Calculated properties

compound  symmetry  case  method  remark  result  expt.
BaHg2Bi  Pnma  -  r²SCAN  -  volume per atom 33.3 Å3/atom  -
Cu2NiTeO6  I212121  -  r²SCAN+U with independent particles and r²SCAN+U's gap, at long wavelengths  -  zero-frequency birefringence at the independent-particle level 0.021; static refractive index in the independent-particle approximation 2.23  -
intermetallic MnFe14Ga  Cmmm, no. 65  -  r²SCAN  -  heat of formation 0.00 eV/atom  -
diphosphorus trisulfide (P2S3)  P2_1/c, no. 14  -  HSE06+D3  -  calculated bandgap 3.01 eV  -
Cr2SiO4  Fddd  -  r²SCAN  -  Λ50 at 300 K (phonon BTE, r2SCAN) 59.3 nm; 4ph scattering rate Γ_4ph normalised by the total rate for heat-carrying modes at 300 K (BTE with r2SCAN force constants) 9.6 %  -
SrScIO6  P312, no. 149  -  r²SCAN  -  magnetization M 0.00 μ_B/atom  -
TiOsBe2  Fm-3m  -  r²SCAN  -  heat of formation -0.29 eV/atom  -
ordered KSb0.5As0.5  P2_1/c, no. 14  -  r²SCAN+rVV10  -  volume per atom 33.8 Å3/atom  -
Hg4TeSe3  R3m  -  r²SCAN+rVV10  -  heat of formation -0.20 eV/atom  -
intermetallic RuGa12  Im-3m, no. 229  -  linear response in r²SCAN  -  electron-phonon coupling parameter λel-ph 0.43  -
Cu3VSe2S2  Cmm2, no. 35  -  r²SCAN  -  highest hole effective mass in any crystal direction 0.84 m_e; splitting between the top two valence bands at the VBM 0.02 eV; minimum VB1–VB2 splitting over states near the VBM 0.00 eV; depth of the highest opposite-spin valence state below the valence band maximum 0.00 eV  -
Cu3InTe4 (copper indium telluride)  P-4m2, no. 115  (102) facet  r²SCAN  -  surface energy 0.33 J m⁻²  -
Cu2In2SiS6  Cc, no. 9  -  r²SCAN+rVV10  -  heat of formation -0.63 eV/atom  -
intermetallic CuIn4  Im-3m, no. 229  -  r²SCAN+rVV10  -  modulus of elasticity in shear 25 GPa; Young's modulus 66 GPa  -
Cu2MgGeSe4  I-42m, no. 121  -  r²SCAN+rVV10  -  magnetization M 0.00 μ_B/atom  -
Sr2Ge3 (strontium germanide)  Cmcm, no. 63  (131) facet  r²SCAN  -  work function φ 3.25 eV  -
Ba2GdMoO6 (barium gadolinium molybdenum oxide)  C2/m, no. 12  -  r²SCAN+U  -  crystal density 6.83 g/cm3; energy relative to competing phases -18 meV per atom  -
ScHf2N3 (scandium hafnium nitride)  C2/m, no. 12  -  r²SCAN+rVV10  -  bulk modulus 263 GPa  -
chalcopyrite AgInS2  I-42d  -  HSE06 with spin-orbit coupling where it matters, over all directions  -  CBM effective mass 0.17 m_e  -
Ga4SnSb2Se  I-4, no. 82  -  r²SCAN  -  magnetization M 0.00 μ_B/atom  -
Sm3WO6Cl3  P6_3/m, no. 176  -  r²SCAN+rVV10  -  bulk modulus 117 GPa  -
YTaGe (yttrium tantalum germanide)  P4/nmm, no. 129  -  r²SCAN  -  modulus of elasticity in shear 62 GPa; Young's modulus 158 GPa  -
ordered Mg0.4Hg0.2Zn0.4Se  C2, no. 5  -  HSE  -  calculated bandgap 2.22 eV  -
intermetallic Sr3Zn2Bi4  C2/m, no. 12  -  r²SCAN  -  bulk modulus 34 GPa  -
germanium disulfide (GeS2)  I-42d, no. 122  -  r²SCAN  without LO-TO splitting  highest-frequency Γ mode without LO–TO splitting 404 cm⁻¹  -
Ti3P-type Ta3Si  -  -  r²SCAN  -  volume per atom 16.8 Å3/atom  -
hafnium oxide (HfO2)  Pbcn, no. 60  -  r²SCAN  -  crystal density 9.51 g/cm3; energy relative to competing phases 27 meV per atom; E_coh 7.79 eV/atom  HfO2 (phase not stated): cohesive energy 7.98 eV per atom (atomization enthalpy at 298 K, from measured heats, thermochemical cycle); HfO2 (tetragonal, P42/nmc): density 10010 kg/m³
PbY2Te4 (lead yttrium telluride)  P2/m, no. 10  -  HSE  -  volume per atom 35.9 Å3/atom  -
Cd3Te2S  P3m1  gap: HSE06, wavelength: 589, thickness: 500  an independent-particle absorption spectrum with spin-orbit coupling (r²SCAN, with HSE06's shift)  -  calculated absorption onset relative to the band gap with spin–orbit coupling 0.19 eV; real part of the complex refractive index at 589 nm including spin-orbit effects 2.76; birefringence at 589 nm with SOC 0.074  -
barium monoferrite (BaFe2S4)  -  -  HSE  -  double refraction at 193 nm calculated from HSE06 hybrid-functional bands 0.485; real part of the complex refractive index at 193 nm from HSE06 bands 1.94  -
Y3GaS2 (yttrium gallium sulfide)  Immm, no. 71  (010) facet  r²SCAN  -  work function φ 3.27 eV  -
Rh4Zn3Sb  I4/mmm  (101) surface  r²SCAN  -  surface energy 1.79 J m⁻²  -